First-principles data

## C7H9NO2Se in P1, +2.4% uniaxial strain along [001]
rVV10 results
E_strain: 0.537 meV per atom
σ (uniaxial, tension positive): 0.682 GPa

## D019 MoCo3, +1% biaxial strain in the (0001) plane, other dimensions held
EAM (force field) results
E_strain: 2.770 meV per atom
mean in-plane stress (negative in compression): 3.574 GPa

## Sc2Ni9Ga in P4/mmm, +2.4% biaxial strain in the (001) plane, other dimensions held
MACE-MPA-0 (machine-learned potential) results
E_strain: 14.42 meV per atom
mean in-plane stress (negative in compression): 7.381 GPa

## LaAuCuGa2 in P4/nmm, +0.5% biaxial strain in the (001) plane
r2SCAN results
remark: doubtful
E_strain: 0.484 meV per atom

## AlB2-type PuB2, +1% uniaxial strain along [0001]
PET-OMat-S (machine-learned potential) results
remark: not the ground state
E_strain: 0.827 meV per atom
σ (uniaxial, tension positive): 2.201 GPa

## TiRuSi in Pnma, -3% biaxial strain in the (001) plane
CHGNet 0.3.0 (machine-learned potential) results
E_strain: 4.720 meV per atom
mean in-plane stress (negative in compression): -1.317 GPa

## Ge3Sn3Si2 in Cm, +1.5% biaxial strain in the (001) plane
r2SCAN results
E_strain: 3.806 meV per atom
mean in-plane stress (negative in compression): 1.609 GPa

## Na2UF8 in I4/mmm, +2.4% biaxial strain in the (001) plane
r2SCAN+D3(BJ)+SOC results
E_strain: 2.153 meV per atom
mean in-plane stress (negative in compression): 0.962 GPa

## In3PAs2 in Imm2, +1.6% biaxial strain in the (001) plane
PBEsol results
E_strain: 3.095 meV per atom
mean in-plane stress (negative in compression): 1.154 GPa

## Bi2TeO6 in Cmce, +2% uniaxial strain along [010], other dimensions held
PBEsol results
E_strain: 1.957 meV per atom
σ (uniaxial, tension positive): 2.800 GPa

## Ga3In3P2Sb4 in Cm, +1.5% biaxial strain in the (001) plane
PET-OMat-S (machine-learned potential) results
E_strain: 3.903 meV per atom
mean in-plane stress (negative in compression): 1.391 GPa

## TaNb4Ru5 in P2/m, +0.8% uniaxial strain along [001]
PET-OMat-S (machine-learned potential) results
E_strain: 0.645 meV per atom
σ (uniaxial, tension positive): 1.617 GPa

## NaSrHfNbO6 in F-43m, +3% biaxial strain in the (001) plane, other dimensions held
SevenNet-0+D3(BJ) (machine-learned potential) results
E_strain: 30.77 meV per atom
mean in-plane stress (negative in compression): 11.46 GPa

## Nb3W2Mo3 in Immm, +1% biaxial strain in the (001) plane
PET-OMat-S (machine-learned potential) results
E_strain: 3.295 meV per atom
mean in-plane stress (negative in compression): 3.119 GPa

## TiMoMn4 in F-43m, +1.6% biaxial strain in the (001) plane
PBEsol results
E_strain: 5.183 meV per atom
mean in-plane stress (negative in compression): 4.296 GPa

## B1 RbF, +2% uniaxial strain along [001]
PET-OMAD-S+D3(BJ) (machine-learned potential) results
E_strain: 1.629 meV per atom
σ (uniaxial, tension positive): 1.181 GPa

## SnGeSi8 in Imm2, -1% uniaxial strain along [001]
GFN1-xTB (tight binding) results
E_strain: 0.544 meV per atom
σ (uniaxial, tension positive): -0.742 GPa

## MnPb4 in Fmmm, +2% biaxial strain in the (001) plane, other dimensions held
CHGNet 0.3.0 (machine-learned potential) results
remark: not the ground state
E_strain: 4.153 meV per atom
mean in-plane stress (negative in compression): 0.903 GPa

## Ag9Cu in C2/m, +2% uniaxial strain along [001]
EAM (force field) results
E_strain: 1.449 meV per atom
σ (uniaxial, tension positive): 1.330 GPa

## Ag5PO4F2 in Amm2, +3% uniaxial strain along [100], other dimensions held
PBEsol results
E_strain: 4.678 meV per atom
σ (uniaxial, tension positive): 3.767 GPa

## Ga4BPAs4 in Imm2, -1% biaxial strain in the (100) plane
GFN1-xTB (tight binding) results
E_strain: 1.847 meV per atom
mean in-plane stress (negative in compression): -1.413 GPa

## VMn2Ge in P4/mmm, -2.4% biaxial strain in the (100) plane
MACE-MPA-0 (machine-learned potential) results
E_strain: 14.54 meV per atom
mean in-plane stress (negative in compression): -8.444 GPa

## cubic SrVO3 in Pm-3m, +4.5% shear strain between [110] and [001]
PBEsol results
remark: doubtful
E_strain: 8.187 meV per atom
τ_shear: 5.321 GPa

## Sn2S3Se in P-1, -1.2% biaxial strain in the (001) plane
r2SCAN+D3(BJ) results
E_strain: 1.869 meV per atom
mean in-plane stress (negative in compression): -0.992 GPa